Calculated properties

Se10 Ti4 Zr1 in P-3m1, no. 164, lattice parameters set to Hf4ZrSe10 values | PBE+D3(BJ) (remark: doubtful) | average DOS within approximately ±0.4 eV of the Fermi level 0.315 states/eV per atom
Cu2 Ni6 Pd1 Sn3 in P-3m1, no. 164, at a pressure of 3 GPa | PBEsol | average DOS within approximately ±0.4 eV of the Fermi level 0.550 states/eV per atom